Ti2SnSr3O9 (Cmmm), biaxially strained by +2.4% in the (001) plane, cell otherwise fixed by PBEsol → mean distance to the nearest neighbour 2.129 Å, shortest distance from Ti to its first shell of neighbours 1.965 Å, longest distance from Ti to its first shell of neighbours 2.011 Å
GaBSb2 (P3m1), at the lattice parameters of InBSb2 by PBEsol → mean distance to the nearest neighbour 2.461 Å, mean distance from the Ga site to its 4 nearest neighbours 2.667 Å
TiCl4 (P2/c), at the lattice parameters of HfCl4 by PBE+D3(BJ) → mean distance to the nearest neighbour 2.271 Å, mean distance from the Ti site to its 6 nearest neighbours 2.387 Å
HfSi3O8 (C2/m), +2.25% [010]/[100] shear strain by PBEsol → mean distance to the nearest neighbour 1.806 Å, shortest distance from O to its first shell of neighbours 1.750 Å, longest distance from O to its first shell of neighbours 1.914 Å
LiBiCl4, sheet by PBEsol → mean distance to the nearest neighbour 2.631 Å, height between the outermost atoms 3.092 Å, lattice constant a 3.905 Å, lattice constant b 6.649 Å, mean distance from the Li site to its 6 nearest neighbours 2.619 Å
cubic NaTaO3 (Pm-3m), +4.5% shear strain between [110] and [001] by LDA → mean distance to the nearest neighbour 2.116 Å, shortest distance from O to its first shell of neighbours 1.963 Å, longest distance from O to its first shell of neighbours 1.963 Å
B3As3N8 (Pm), at the lattice parameters of B3V3N8 by PBE → mean distance to the nearest neighbour 1.649 Å, mean distance from the As site to its 4 nearest neighbours 1.814 Å
Sc4YN5 (Immm), biaxially strained by -3% in the (100) plane, cell otherwise fixed by PBE → mean distance to the nearest neighbour 2.224 Å, shortest distance from Sc to its first shell of neighbours 2.214 Å, longest distance from Sc to its first shell of neighbours 2.298 Å
FeB-type TiSi (Pnma), biaxially strained by +3.6% in the (001) plane, cell otherwise fixed by r²SCAN → mean distance to the nearest neighbour 2.521 Å, shortest distance from Ti to its first shell of neighbours 2.595 Å, longest distance from Ti to its first shell of neighbours 2.804 Å
MoWVSi6 (Fmm2), +6.75% [100]/[010] shear strain by PBE → mean distance to the nearest neighbour 2.536 Å, shortest distance from Mo to its first shell of neighbours 2.539 Å, longest distance from Mo to its first shell of neighbours 2.675 Å
Cs2CO3 (P63/mcm), on the lattice of Tl2CO3 by r²SCAN → mean distance to the nearest neighbour 1.819 Å, mean distance from the Cs site to its 6 nearest neighbours 2.881 Å
hexagonal GaInO3 (P63/mmc), uniaxial [0001] strain of +3%, laterally clamped by PBEsol → mean distance to the nearest neighbour 2.016 Å, shortest distance from O to its first shell of neighbours 1.922 Å, longest distance from O to its first shell of neighbours 2.211 Å
CrO3 (Ama2), uniaxial [100] strain of +3%, laterally clamped by r²SCAN+D3(BJ) (remark: doubtful) → mean distance to the nearest neighbour 1.629 Å, shortest distance from Cr to its first shell of neighbours 1.584 Å
VNbCSi (R3m), on the lattice of TiNbCSi by PBEsol → mean distance to the nearest neighbour 2.243 Å, mean distance from the V site to its 3 nearest neighbours 2.033 Å
Cu2Zn (I4/mmm), biaxially strained by +2% in the (001) plane, cell otherwise fixed by PBE → mean distance to the nearest neighbour 2.571 Å, shortest distance from Zn to its first shell of neighbours 2.590 Å, longest distance from Zn to its first shell of neighbours 2.590 Å
NiO, 2D slab, in-plane uniaxial ε = +1.6%, ⊥ shortest lattice translation by PBE → mean distance to the nearest neighbour 1.925 Å, height between the outermost atoms 0.000 Å, shortest distance from O to its first shell of neighbours 1.925 Å, longest distance from O to its first shell of neighbours 1.925 Å, transverse strain in the plane -0.838 %
PtSn3S8, 2D slab by PBE → mean distance to the nearest neighbour 2.487 Å, height between the outermost atoms 2.997 Å, lattice constant a 7.333 Å, mean distance from the Pt site to its 6 nearest neighbours 2.411 Å
CdCuSe2 (R3m), at the lattice parameters of CuZnSe2 by r²SCAN → mean distance to the nearest neighbour 2.362 Å, mean distance from the Cd site to its 4 nearest neighbours 2.525 Å
IrPtCo2Si4 (Pm), at the lattice parameters of Co2PtNiSi4 by PBEsol → mean distance to the nearest neighbour 2.264 Å, mean distance from the Ir site to its 10 nearest neighbours 2.556 Å
TiCuLi2NaSe4 (P-42m), biaxially strained by -3% in the (001) plane, cell otherwise fixed by PBE → mean distance to the nearest neighbour 2.479 Å, shortest distance from Li to its first shell of neighbours 2.565 Å, longest distance from Li to its first shell of neighbours 2.565 Å
NbTaSb2 (Imm2), biaxially strained by +1.6% in the (100) plane, cell otherwise fixed by PBEsol → mean distance to the nearest neighbour 2.796 Å, shortest distance from Nb to its first shell of neighbours 2.791 Å, longest distance from Nb to its first shell of neighbours 2.806 Å
Mg2GeZnO4 (P4mm), at the lattice parameters of Mg2CdZnO4 by PBEsol → mean distance to the nearest neighbour 2.045 Å, mean distance from the Ge site to its 6 nearest neighbours 2.254 Å
InLi3 (Fm-3m) by PBEsol (remark: doubtful) → mean distance to the nearest neighbour 2.844 Å, lattice constant a 6.569 Å, mean distance from the In site to its 8 nearest neighbours 2.844 Å
AgAsS2 (R-3), +2% biaxial strain in the (0001) plane, other dimensions held by PBEsol → mean distance to the nearest neighbour 2.347 Å, shortest distance from Ag to its first shell of neighbours 2.569 Å, longest distance from Ag to its first shell of neighbours 2.731 Å